Relaxed structures from a DFT study of randomly placed Zr atoms on Sc sites in Al3Sc (Pm-3m); 5.8 per 100 lattice sites, or 23% of the Sc sites

They can include metastable forms, forms that only their symmetry keeps from distorting, and reference structures, such as a clean host or a free molecule. Many lattices were held, and may come from another functional. Learned potentials proposed many of the starting structures, and made any amorphous part.

A periodic cell (156 Al, 40 Sc and 12 Zr atoms), relaxed in PBEsol with the lattice free:
208
Lattice="0 8.1501 -12.2236 0 12.2241 8.1483 16.2615 0 0" pbc="T T T"
Al 2.026 8.151 -10.181
Al 6.104 8.15 -10.177
Al 10.166 8.15 -10.185
Al 14.226 8.151 -10.189
Al -0.001 10.183 -10.193
Al 4.065 10.197 -10.181
Al 8.131 10.184 -10.179
Al 12.195 10.182 -10.187
Al 2.027 6.113 -8.15
Al 14.231 6.111 -8.15
Sc 4.065 8.148 -8.158
Al 6.095 10.19 -8.151
Zr 0.001 12.225 -8.15
Sc 8.13 12.224 -8.153
Sc 12.202 12.225 -8.151
Al 6.105 14.254 -8.15
Al 6.098 6.112 -8.147
Al 10.168 6.11 -8.148
Sc 12.197 8.15 -8.148
Sc 0 8.156 -8.149
Sc 8.13 8.15 -8.146
Al 2.037 10.183 -8.15
Al 10.169 10.189 -8.149
Al 14.221 10.181 -8.148
Sc 4.06 12.23 -8.144
Al 2.03 4.076 -6.115
Al 14.229 4.073 -6.109
Al -0.001 6.113 -6.117
Al 4.066 6.123 -6.122
Al 8.13 6.112 -6.129
Al 12.194 6.107 -6.115
Al 6.089 8.149 -6.127
Al 10.172 8.148 -6.121
Al 14.227 8.149 -6.109
Al 2.034 8.15 -6.114
Al -0.001 10.178 -6.105
Al 4.065 10.177 -6.12
Al 8.13 10.192 -6.121
Al 12.195 10.188 -6.112
Al 2.031 12.225 -6.109
Al 6.104 12.225 -6.121
Al 10.165 12.224 -6.114
Al 14.222 12.225 -6.101
Al 0 14.267 -6.103
Al 4.063 14.266 -6.111
Al 8.129 14.258 -6.112
Al 12.197 14.262 -6.11
Al 2.028 16.299 -6.109
Al 6.105 16.3 -6.11
Al 10.16 16.301 -6.111
Al 14.231 16.301 -6.109
Sc 0.007 4.077 -4.074
Zr 4.072 4.075 -4.074
Zr 8.124 4.081 -4.069
Sc 12.192 4.07 -4.073
Al 2.031 6.119 -4.074
Al 6.089 6.122 -4.076
Al 10.178 6.112 -4.075
Al 14.226 6.11 -4.074
Sc 0.001 8.147 -4.075
Sc 4.071 8.149 -4.071
Zr 8.131 8.143 -4.076
Sc 12.191 8.149 -4.075
Al 2.03 10.176 -4.075
Al 6.1 10.186 -4.075
Al 10.166 10.191 -4.075
Al 14.227 10.183 -4.074
Sc 0.006 12.222 -4.076
Zr 4.066 12.223 -4.075
Sc 8.125 12.219 -4.074
Sc 12.195 12.223 -4.072
Al 2.03 14.271 -4.077
Al 6.105 14.266 -4.076
Al 10.161 14.261 -4.073
Al 14.227 14.264 -4.073
Sc 0.001 16.3 -4.075
Sc 4.066 16.3 -4.08
Sc 8.13 16.298 -4.076
Sc 12.196 16.3 -4.076
Al 2.026 18.331 -4.074
Al 6.107 18.332 -4.074
Al 10.159 18.338 -4.075
Al 14.231 18.338 -4.076
Al 14.228 12.225 -2.055
Al -0.001 2.04 -2.035
Al 4.067 2.033 -2.037
Al 8.131 2.025 -2.037
Al 12.195 2.039 -2.031
Al 2.026 4.076 -2.032
Al 6.092 4.076 -2.031
Al 10.177 4.075 -2.035
Al 14.23 4.076 -2.035
Al 0 6.111 -2.034
Al 4.066 6.118 -2.032
Al 8.13 6.12 -2.031
Al 12.193 6.113 -2.035
Al 6.095 8.149 -2.032
Al 10.171 8.148 -2.031
Al 2.029 8.151 -2.042
Al 14.229 8.151 -2.04
Al -0.001 10.179 -2.049
Al 4.065 10.184 -2.039
Al 8.13 10.189 -2.033
Al 12.196 10.181 -2.046
Al 2.028 12.224 -2.04
Al 6.105 12.222 -2.029
Al 10.161 12.224 -2.041
Al 4.063 14.271 -2.034
Al 8.131 14.263 -2.039
Al 12.196 14.267 -2.048
Al 16.26 14.271 -2.049
Al 2.034 16.299 -2.036
Al 6.098 16.299 -2.034
Al 10.161 16.298 -2.04
Al 14.229 16.299 -2.042
Al -0.001 18.335 -2.034
Al 4.064 18.325 -2.032
Al 8.13 18.334 -2.036
Al 12.196 18.337 -2.038
Sc 0.006 0.001 0.001
Zr 4.066 0 0
Sc 8.126 0.006 0
Al 2.029 2.044 0
Al 6.098 2.036 0
Al 10.171 2.029 0.001
Al 14.228 2.036 0.002
Sc -0.001 4.074 0.004
Sc 4.071 4.076 -0.007
Zr 8.131 4.077 -0.005
Sc 12.192 4.075 0
Al 2.026 6.105 0.003
Al 6.095 6.112 -0.001
Al 10.175 6.122 -0.001
Al 14.227 6.116 0.002
Sc 8.126 8.144 -0.005
Sc 0.006 8.154 0
Zr 4.064 8.153 0.009
Sc 12.197 8.155 0
Al 2.026 10.192 0
Al 6.109 10.199 0.001
Al 10.156 10.18 0
Al 14.233 10.17 -0.001
Sc 4.061 12.218 -0.007
Sc 8.135 12.225 -0.001
Zr 12.203 12.224 0.006
Zr 16.257 12.224 0.001
Al 2.037 14.265 0
Al 6.096 14.256 0.001
Al 10.159 14.268 -0.001
Al 14.231 14.278 -0.002
Sc 0.002 16.292 -0.001
Sc 4.065 16.298 0.006
Sc 8.13 16.297 0.002
Sc 12.197 16.292 -0.002
Al 2.038 4.076 2.03
Al 6.093 4.077 2.045
Al 10.171 4.076 2.044
Al 14.221 4.076 2.03
Al -0.001 6.115 2.029
Al 4.064 6.096 2.035
Al 8.13 6.116 2.043
Al 12.196 6.119 2.038
Al 6.112 8.15 2.038
Al 2.02 8.15 2.038
Al 10.161 8.151 2.038
Al 14.23 8.152 2.038
Al 4.063 10.207 2.041
Al 8.132 10.186 2.035
Al 12.198 10.17 2.039
Al 16.26 10.18 2.046
Al 2.035 12.225 2.043
Al 6.099 12.226 2.034
Al 10.153 12.225 2.034
Al 14.238 12.225 2.045
Al 4.064 14.248 2.031
Al 8.132 14.258 2.03
Al 12.196 14.278 2.037
Al 16.26 14.271 2.044
Al 6.097 16.3 2.022
Al 10.168 16.3 2.029
Al 2.03 6.11 4.075
Al 10.166 6.114 4.074
Al 14.222 6.121 4.076
Sc 0.006 8.144 4.075
Zr 4.066 8.15 4.066
Sc 8.125 8.148 4.075
Sc 12.196 8.156 4.075
Al 2.022 10.195 4.075
Al 6.109 10.198 4.074
Al 10.154 10.178 4.075
Al 14.239 10.175 4.074
Sc 4.065 12.224 4.081
Sc 8.137 12.228 4.073
Zr 12.197 12.225 4.067
Sc 16.257 12.228 4.069
Al 6.099 14.246 4.076
Al 2.029 14.259 4.075
Al 10.162 14.265 4.074
Al 14.236 14.276 4.073
Al -0.001 10.186 6.11
Al 4.064 10.185 6.11
Al 8.131 10.187 6.114
Al 12.196 10.182 6.116
Al 2.021 12.225 6.107
Al 6.108 12.226 6.106
Al 10.16 12.226 6.117
Al 14.236 12.224 6.117
Sc 12.196 12.223 8.143

A periodic cell (156 Al, 40 Sc and 12 Zr atoms), relaxed in PBEsol with the lattice free:
208
Lattice="-12.2178 -8.1468 -4.0689 -8.1464 4.0691 12.2191 -4.0684 12.2182 -8.1465" pbc="T T T"
Al -14.255 4.073 -10.171
Al -12.216 6.115 -10.174
Al -14.246 -2.031 -8.141
Al -14.253 2.037 -8.144
Sc -16.289 4.073 -8.143
Sc -12.211 4.072 -8.147
Al -14.246 6.098 -8.143
Al -10.182 6.118 -8.144
Sc -12.216 8.144 -8.141
Sc -8.14 8.143 -8.146
Al -6.103 10.183 -8.148
Al -12.218 -2.033 -6.111
Al -14.244 -0.001 -6.112
Al -10.184 0.001 -6.105
Al -16.29 2.042 -6.116
Al -12.213 2.035 -6.106
Al -18.328 4.07 -6.105
Al -14.246 4.072 -6.11
Al -10.189 4.072 -6.11
Al -16.287 6.101 -6.102
Al -12.212 6.1 -6.114
Al -8.142 6.124 -6.111
Al -14.248 8.145 -6.107
Al -10.176 8.143 -6.116
Al -6.103 8.14 -6.109
Al -8.145 10.18 -6.11
Al -4.068 10.176 -6.109
Al -6.107 12.22 -6.112
Sc -12.213 -8.142 -4.067
Zr -12.217 -4.073 -4.065
Al -14.256 -2.036 -4.068
Al -10.169 -2.03 -4.066
Zr -16.288 0 -4.07
Sc -12.219 -0.006 -4.068
Sc -8.144 0.004 -4.07
Al -18.334 2.042 -4.068
Al -14.241 2.045 -4.069
Al -10.19 2.029 -4.072
Al -6.106 2.02 -4.072
Sc -16.286 4.065 -4.073
Sc -12.212 4.076 -4.068
Zr -8.139 4.071 -4.076
Zr -4.074 4.073 -4.077
Al -18.32 6.104 -4.069
Al -14.258 6.098 -4.071
Al -10.178 6.107 -4.072
Al -6.108 6.126 -4.074
Sc -16.283 8.147 -4.075
Zr -12.215 8.141 -4.071
Sc -8.145 8.14 -4.073
Sc -4.069 8.142 -4.068
Al -14.249 10.177 -4.073
Al -10.17 10.184 -4.072
Al -6.108 10.18 -4.071
Sc -8.14 12.217 -4.075
Al -12.218 -6.121 -2.03
Al -14.269 -4.074 -2.034
Al -10.166 -4.073 -2.032
Al -6.11 -4.074 -2.037
Al -16.288 -2.044 -2.028
Al -12.219 -2.03 -2.037
Al -8.149 -2.038 -2.038
Al -14.254 -0.002 -2.033
Al -10.176 -0.002 -2.039
Al -6.109 0.002 -2.031
Al -16.29 2.043 -2.028
Al -12.217 2.036 -2.038
Al -8.143 2.03 -2.029
Al -4.072 2.028 -2.029
Al -18.326 4.07 -2.034
Al -14.252 4.068 -2.033
Al -10.179 4.07 -2.031
Al -6.106 4.072 -2.026
Al -2.034 4.073 -2.04
Al -20.363 6.101 -2.039
Al -16.29 6.105 -2.039
Al -12.213 6.102 -2.022
Al -8.141 6.111 -2.027
Al -4.072 6.111 -2.037
Al -18.315 8.142 -2.042
Al -14.261 8.143 -2.026
Al -10.171 8.143 -2.025
Al -6.115 8.144 -2.042
Al -16.288 10.174 -2.031
Al -12.214 10.176 -2.033
Al -8.144 10.18 -2.039
Al -10.17 12.216 -2.042
Al -14.261 -6.118 0.003
Sc -16.286 -4.076 0.004
Zr -12.219 -4.07 0.001
Al -14.271 -2.039 0.003
Al -10.165 -2.036 0.004
Al -6.11 -2.038 0.005
Sc -16.285 -0.002 0.001
Zr -12.216 -0.006 0.007
Sc -8.147 -0.002 0
Sc -4.073 -0.003 0.001
Al -18.33 2.032 0.004
Al -14.259 2.043 0.002
Al -10.174 2.039 0.003
Al -6.106 2.034 -0.002
Al -2.043 2.026 0.002
Sc -20.363 4.073 0.004
Sc -16.29 4.069 0.002
Sc -12.214 4.067 0.001
Sc -8.143 4.07 -0.002
Sc -4.068 4.075 -0.003
Al -22.406 6.1 0.002
Al -18.319 6.098 0.005
Al -14.252 6.103 0.004
Al -10.178 6.107 0.001
Al -6.112 6.104 -0.001
Zr -20.359 8.143 0.004
Sc -16.291 8.143 0.004
Sc -12.216 8.146 0
Sc -8.14 8.142 0.002
Al -18.318 10.188 0.002
Al -14.26 10.173 0.001
Al -10.168 10.174 0.001
Zr -12.215 12.214 -0.001
Sc -8.145 12.217 0
Al -10.173 14.256 0
Al -14.263 -4.073 2.049
Al -16.288 -2.04 2.042
Al -12.218 -2.046 2.045
Al -8.147 -2.033 2.035
Al -18.325 -0.002 2.041
Al -14.272 -0.002 2.042
Al -10.164 -0.002 2.041
Al -6.111 -0.005 2.038
Al -20.364 2.034 2.039
Al -16.289 2.034 2.04
Al -12.218 2.046 2.038
Al -8.146 2.035 2.04
Al -4.069 2.033 2.034
Al -22.401 4.069 2.041
Al -18.327 4.071 2.04
Al -14.257 4.069 2.034
Al -10.174 4.067 2.035
Al -6.107 4.073 2.037
Al -20.36 6.096 2.045
Al -16.29 6.096 2.032
Al -12.218 6.101 2.027
Al -8.142 6.102 2.036
Al -18.32 8.14 2.042
Al -14.254 8.141 2.025
Al -10.176 8.145 2.034
Al -6.113 8.145 2.046
Al -16.289 10.186 2.031
Al -12.216 10.176 2.033
Al -8.143 10.181 2.042
Al -14.258 12.215 2.039
Al -10.172 12.216 2.04
Al -12.214 14.256 2.044
Sc -16.292 -4.077 4.08
Al -18.328 -2.038 4.08
Al -14.262 -2.046 4.075
Sc -20.366 -0.003 4.077
Sc -16.287 -0.004 4.08
Zr -12.218 -0.003 4.071
Sc -8.148 -0.007 4.078
Al -18.324 2.031 4.077
Al -14.263 2.044 4.074
Al -10.173 2.044 4.073
Al -6.108 2.035 4.076
Sc -20.362 4.068 4.076
Sc -16.29 4.072 4.076
Sc -12.217 4.069 4.071
Sc -8.144 4.072 4.074
Al -18.331 6.097 4.074
Al -14.251 6.087 4.077
Al -10.175 6.098 4.075
Al -6.107 6.107 4.072
Zr -16.284 8.142 4.077
Zr -12.22 8.143 4.077
Sc -8.148 8.14 4.074
Al -14.254 10.194 4.072
Al -10.17 10.184 4.073
Sc -12.216 12.209 4.066
Al -18.332 -4.078 6.108
Al -20.363 -2.045 6.108
Al -16.292 -2.039 6.105
Al -18.325 -0.005 6.104
Al -14.256 -0.002 6.118
Al -10.186 -0.001 6.11
Al -16.291 2.036 6.115
Al -12.218 2.041 6.113
Al -8.145 2.04 6.103
Al -4.075 2.035 6.11
Al -14.255 4.074 6.113
Al -10.178 4.069 6.11
Al -6.105 4.067 6.107
Al -16.287 6.087 6.111
Al -12.22 6.088 6.109
Al -8.148 6.103 6.112
Al -14.252 8.141 6.11
Al -10.17 8.142 6.11
Al -12.22 10.198 6.11
Sc -16.296 -0.009 8.146
Sc -12.215 -0.003 8.144
Al -14.259 2.032 8.147
Al -10.187 2.042 8.144
Sc -12.219 4.07 8.148
Sc -8.144 4.067 8.147
Al -10.174 6.095 8.148
Al -18.326 -2.042 8.151
Al -12.218 2.032 10.185
Al -10.182 4.068 10.187

A periodic cell (156 Al, 40 Sc and 12 Zr atoms), relaxed in PBEsol with the lattice free:
208
Lattice="-4.0794 12.218 0.0007 0.0004 -0.0008 -16.2786 -16.3034 -4.068 0.0002" pbc="T T T"
Sc -16.297 0.007 -16.272
Al -14.265 2.046 -16.276
Zr -8.152 4.072 -16.272
Al -10.203 6.117 -16.275
Al -6.102 6.118 -16.276
Sc -8.154 8.14 -16.275
Al -16.303 -2.04 -14.251
Al -10.202 8.146 -14.251
Al -6.104 8.143 -14.251
Al -8.154 10.186 -14.252
Al -12.228 -2.043 -14.243
Al -8.154 -2.033 -14.243
Al -14.271 0.004 -14.249
Al -10.18 0.003 -14.24
Al -6.111 0.001 -14.246
Al -2.039 -0.001 -14.248
Al -16.305 2.047 -14.247
Al -12.228 2.047 -14.247
Al -8.152 2.026 -14.241
Al -4.076 2.029 -14.245
Al -18.353 4.079 -14.234
Al -14.259 4.075 -14.237
Al -10.204 4.074 -14.245
Al -6.097 4.073 -14.243
Al -2.046 4.073 -14.247
Al -16.307 6.114 -14.23
Al -12.228 6.109 -14.239
Al -8.153 6.117 -14.25
Al -4.078 6.109 -14.244
Al -14.256 8.149 -14.232
Al -18.354 8.152 -14.235
Al -4.079 10.182 -14.239
Al -14.269 -2.047 -12.209
Al -10.179 -2.039 -12.209
Zr -16.296 0.005 -12.209
Zr -12.233 0.004 -12.214
Sc -8.154 0.003 -12.208
Sc -4.074 -0.004 -12.211
Sc -0.003 0.003 -12.209
Al -10.189 2.037 -12.208
Al -6.104 2.028 -12.208
Al -2.046 2.033 -12.208
Al -14.267 2.057 -12.208
Sc -16.305 4.073 -12.215
Sc -12.224 4.069 -12.208
Zr -8.154 4.078 -12.216
Sc -4.077 4.074 -12.209
Al -18.346 6.115 -12.209
Al -14.265 6.111 -12.208
Al -10.207 6.111 -12.207
Al -6.098 6.111 -12.208
Al -2.049 6.112 -12.208
Sc -12.225 8.148 -12.208
Zr -8.154 8.14 -12.209
Sc -4.081 8.144 -12.208
Sc -16.307 8.155 -12.213
Al -10.197 10.19 -12.206
Al -6.112 10.187 -12.207
Al -16.305 -2.041 -10.166
Al -12.229 -2.042 -10.166
Al -8.151 -2.034 -10.172
Al -14.265 0.004 -10.16
Al -10.188 0.004 -10.168
Al -6.112 0 -10.172
Al -2.041 0 -10.17
Al -12.229 2.045 -10.163
Al -8.153 2.034 -10.17
Al -4.076 2.031 -10.172
Al -16.307 2.052 -10.166
Al -18.344 4.078 -10.174
Al -14.27 4.076 -10.173
Al -10.196 4.076 -10.165
Al -6.106 4.074 -10.168
Al -2.046 4.073 -10.172
Al -16.308 6.113 -10.178
Al -12.227 6.11 -10.173
Al -8.153 6.108 -10.162
Al -4.079 6.109 -10.17
Al -14.269 8.149 -10.174
Al -10.199 8.146 -10.165
Al -6.107 8.145 -10.165
Al -18.343 8.152 -10.172
Al -8.156 10.188 -10.168
Al -4.082 10.184 -10.173
Al -14.269 -2.035 -8.14
Al -10.186 -2.035 -8.137
Sc -16.306 0.005 -8.146
Sc -12.228 0.002 -8.139
Sc -8.152 0.003 -8.14
Sc -4.076 -0.001 -8.134
Sc -0.001 0.001 -8.14
Al -14.269 2.044 -8.14
Al -10.189 2.041 -8.14
Al -6.114 2.037 -8.137
Al -2.04 2.036 -8.139
Sc -16.306 4.08 -8.135
Sc -12.23 4.074 -8.138
Sc -8.153 4.074 -8.144
Sc -4.076 4.072 -8.139
Al -18.347 6.115 -8.136
Al -14.267 6.112 -8.136
Al -10.193 6.111 -8.141
Al -6.113 6.109 -8.14
Al -2.043 6.109 -8.139
Sc -16.307 8.149 -8.134
Sc -12.231 8.146 -8.139
Sc -8.154 8.145 -8.143
Sc -4.077 8.146 -8.139
Al -10.195 10.183 -8.137
Al -6.116 10.181 -8.138
Al -16.306 -2.028 -6.109
Al -12.228 -2.034 -6.116
Al -14.274 0.005 -6.116
Al -10.182 0.002 -6.111
Al -6.12 0.001 -6.109
Al -2.031 0 -6.11
Al -16.307 2.037 -6.111
Al -12.23 2.04 -6.111
Al -8.152 2.042 -6.107
Al -4.077 2.043 -6.111
Al -18.351 4.078 -6.11
Al -14.264 4.078 -6.111
Al -10.187 4.075 -6.104
Al -6.119 4.073 -6.105
Al -2.037 4.073 -6.106
Al -16.308 6.115 -6.111
Al -12.233 6.111 -6.105
Al -8.154 6.11 -6.104
Al -4.077 6.106 -6.105
Al -14.26 8.148 -6.112
Al -10.192 8.148 -6.106
Al -6.116 8.146 -6.105
Al -18.356 8.15 -6.112
Al -12.232 10.182 -6.109
Al -8.155 10.174 -6.111
Al -4.079 10.18 -6.108
Al -14.285 -2.034 -4.069
Al -10.173 -2.033 -4.069
Sc -16.298 0.007 -4.069
Zr -12.231 0 -4.064
Sc -8.153 0.001 -4.069
Zr -4.075 0 -4.068
Sc 0 0 -4.07
Al -14.267 2.041 -4.07
Al -10.183 2.044 -4.069
Al -6.121 2.041 -4.069
Al -2.029 2.046 -4.071
Zr -16.305 4.08 -4.062
Sc -12.234 4.071 -4.07
Sc -8.153 4.072 -4.064
Sc -4.077 4.069 -4.069
Al -18.361 6.117 -4.068
Al -14.252 6.113 -4.069
Al -10.193 6.112 -4.069
Al -6.114 6.113 -4.069
Al -2.047 6.097 -4.069
Sc -12.234 8.149 -4.07
Sc -8.155 8.149 -4.068
Sc -4.072 8.146 -4.07
Zr -16.306 8.15 -4.064
Al -10.199 10.177 -4.07
Al -6.108 10.174 -4.07
Al -16.302 -2.028 -2.032
Al -12.228 -2.035 -2.033
Al -8.155 -2.036 -2.032
Al -14.28 0.005 -2.032
Al -10.175 0 -2.036
Al -6.12 0.003 -2.029
Al -2.029 -0.001 -2.029
Al -16.304 2.031 -2.033
Al -12.229 2.045 -2.036
Al -8.153 2.036 -2.04
Al -4.078 2.042 -2.03
Al -18.361 4.08 -2.036
Al -14.252 4.077 -2.033
Al -10.194 4.073 -2.041
Al -6.112 4.073 -2.039
Al -2.038 4.075 -2.031
Al -16.307 6.118 -2.036
Al -12.235 6.111 -2.038
Al -8.154 6.117 -2.041
Al -4.077 6.106 -2.038
Al -14.248 8.148 -2.035
Al -10.195 8.148 -2.033
Al -6.112 8.145 -2.034
Al -18.366 8.151 -2.035
Al -8.154 10.172 -2.026
Al -4.076 10.18 -2.035
Al -14.283 -2.037 0.001
Al -10.17 -2.035 0
Zr -12.227 0.001 0
Sc -8.157 0.006 0.001
Sc -4.075 0.001 -0.007
Al -10.19 2.04 0.001
Al -6.107 2.028 0
Al -2.037 2.04 0.001
Zr -16.306 4.082 -0.005
Sc -12.228 4.072 0
Sc -4.081 4.073 -0.001
Al -18.36 6.117 0
Al -14.251 6.111 -0.001
Al -2.048 6.1 0
Sc -20.379 8.148 0.002
Zr -16.306 8.149 -0.003
Sc -12.236 8.146 0.001
Sc -4.07 8.146 0
Al -10.196 10.183 0.001
Al -6.114 10.178 0.001
